* ClF5 (space group Pnma), no spin: DFT (r2SCAN) mass density 2.51 g cm⁻³, E_coh per atom 1.61 eV/atom
* KV2F6 (space group P4/mmm, #123): DFT (r2SCAN) mass density 3.32 g cm⁻³, formation energy with respect to competing phases -5 meV atom⁻¹, E_coh per atom 4.92 eV/atom, Fermi-level density of states 0.56 per eV per atom
* Ir4Sn7Sb6 (space group R-3, #148): DFT-PBE mass density 9.06 g cm⁻³, formation energy with respect to competing phases 102 meV atom⁻¹, E_coh per atom 4.14 eV/atom, Fermi-level density of states 0.58 per eV per atom
* RbKHgS2 (space group P4/nmm, #129): DFT (r2SCAN) mass density 3.58 g cm⁻³, formation energy with respect to competing phases 5 meV atom⁻¹, E_coh per atom 2.60 eV/atom
* YRhBi (space group P-62m): DFT (r2SCAN) mass density 9.97 g cm⁻³, formation energy with respect to competing phases -22 meV atom⁻¹, E_coh per atom 4.77 eV/atom, Fermi-level density of states 0.51 per eV per atom
* NaMnVO4 (space group R-3): r2SCAN+U mass density 3.17 g cm⁻³
* Li3Ca2Mg (space group P63/mmc, #194): DFT-PBE mass density 1.26 g cm⁻³, formation energy with respect to competing phases -7 meV atom⁻¹, E_coh per atom 1.74 eV/atom, Fermi-level density of states 0.83 per eV per atom
* Zr6Ti7B16 (space group Immm, #71): DFT (r2SCAN) mass density 5.38 g cm⁻³, formation energy with respect to competing phases 50 meV atom⁻¹, E_coh per atom 6.60 eV/atom, Fermi-level density of states 0.37 per eV per atom
* NaCaPt2As2 (space group Pmc21, #26): DFT (r2SCAN) mass density 7.99 g cm⁻³, E_coh per atom 4.22 eV/atom, Fermi-level density of states 0.343 per eV per atom
* manganese ditelluride (space group P-3m1, #164): DFT (r2SCAN) mass density 6.29 g cm⁻³, E_coh per atom 2.99 eV/atom, Fermi-level density of states 0.41 per eV per atom; vs lab value: MnTe2 (Pa-3): density 6.15 g/cm³ (from lattice constant)
* ThCrAsO (space group P4/nmm): DFT (r2SCAN) mass density 8.89 g cm⁻³, formation energy with respect to competing phases -22 meV atom⁻¹, E_coh per atom 5.90 eV/atom, Fermi-level density of states 0.09 per eV per atom
* K2FeF4 (space group I4/mmm): DFT (r2SCAN) mass density 3.13 g cm⁻³, formation energy with respect to competing phases 24 meV atom⁻¹, E_coh per atom 4.18 eV/atom
* Zn2Al3F13 (space group R-3m): DFT-PBE mass density 1.96 g cm⁻³, formation energy with respect to competing phases 41 meV atom⁻¹, E_coh per atom 4.60 eV/atom
* orthorhombic yttrium orthoferrite: r2SCAN+U mass density 5.67 g cm⁻³; vs lab value: density 5.667 g/cm³ (perovskite, from unit-cell volume)
* Ti3NbSb2 (space group Immm): DFT-PBE mass density 6.90 g cm⁻³, formation energy with respect to competing phases -7 meV atom⁻¹, E_coh per atom 5.15 eV/atom, Fermi-level density of states 0.69 per eV per atom
* Ca2Bi2TeCl5 (space group P-3m1, #164): r2SCAN+rVV10 mass density 4.43 g cm⁻³, E_coh per atom 3.73 eV/atom
* NaB2F7 (space group Pnn2, #34): DFT-PBE mass density 1.60 g cm⁻³, E_coh per atom 5.06 eV/atom
* Pd5Ga3 (space group Pbam): DFT-PBE mass density 10.25 g cm⁻³, formation energy with respect to competing phases 11 meV atom⁻¹, E_coh per atom 3.93 eV/atom, Fermi-level density of states 0.43 per eV per atom
* LiLa2RuO6 (space group R-3, #148): r2SCAN+rVV10 mass density 6.72 g cm⁻³, formation energy with respect to competing phases 6 meV atom⁻¹, E_coh per atom 6.15 eV/atom
* magnesium hydroxide (space group P31m, #157): r2SCAN+rVV10 mass density 2.55 g cm⁻³, E_coh per atom 4.28 eV/atom; vs lab value: Mg(OH)2 (P-3m1): density 2.4 g/cm³ (293 K), cohesive energy 2005.9 kJ/mol (enthalpy of atomisation at 298 K)
* Cs4BeSeF4 (space group P3m1): DFT (r2SCAN) mass density 4.28 g cm⁻³, formation energy with respect to competing phases 41 meV atom⁻¹, E_coh per atom 3.92 eV/atom
* MnNiSi (space group F-43m, #216): DFT (r2SCAN) mass density 5.81 g cm⁻³, formation energy with respect to competing phases 202 meV atom⁻¹, E_coh per atom 4.51 eV/atom, Fermi-level density of states 0.44 per eV per atom
* Y5Mg3 (space group Im-3m, #229): DFT-PBE mass density 3.73 g cm⁻³, formation energy with respect to competing phases 81 meV atom⁻¹, E_coh per atom 3.18 eV/atom, Fermi-level density of states 1.78 per eV per atom
* Hf2(CN2)N2 (space group Immm, #71): r2SCAN+rVV10 mass density 6.90 g cm⁻³, formation energy with respect to competing phases -18 meV atom⁻¹, E_coh per atom 7.08 eV/atom
* thorium tellurite (space group P21/c, #14): DFT (r2SCAN) mass density 6.61 g cm⁻³, formation energy with respect to competing phases -32 meV atom⁻¹, E_coh per atom 5.19 eV/atom; vs lab value: Th(TeO3)2 (cubic): density 5.95 g/cm³ (X-ray density, powder X-ray diffraction)
* La2NiCoO6 (space group R-3): r2SCAN+U mass density 7.13 g cm⁻³, formation energy with respect to competing phases -12 meV atom⁻¹
* CeNb2O6 (space group Pnma, #62): r2SCAN+U mass density 5.99 g cm⁻³, Fermi-level density of states 0.24 per eV per atom
* Ca8Mg8Ti3Si5O32 (space group Pm, #6): r2SCANh mass density 3.13 g cm⁻³, formation energy with respect to competing phases 34 meV atom⁻¹
* Cs2AuAs (space group Cmcm, #63): r2SCAN+rVV10 mass density 6.31 g cm⁻³, formation energy with respect to competing phases -48 meV atom⁻¹, E_coh per atom 2.73 eV/atom
* α-tungsten hexachloride: DFT (r2SCAN) mass density 3.41 g cm⁻³, formation energy with respect to competing phases -138 meV atom⁻¹, E_coh per atom 3.31 eV/atom; vs lab value: density 3.52 g/cm³ (288 to 298 K)
* Ti2Ta3C3Br (space group P-3m1, #164): r2SCAN+rVV10 mass density 10.14 g cm⁻³, formation energy with respect to competing phases 33 meV atom⁻¹, E_coh per atom 7.53 eV/atom, Fermi-level density of states 0.37 per eV per atom
* La2PdH3O2 (space group C2/m, #12): DFT (r2SCAN) mass density 6.22 g cm⁻³, formation energy with respect to competing phases -15 meV atom⁻¹, E_coh per atom 4.95 eV/atom